At the GGA-PBEsol level, Hg1 Mg1 Te3 Zn1(100) surface (Imm2) (4.5 Å film) shows a computed band gap of 1.72 eV.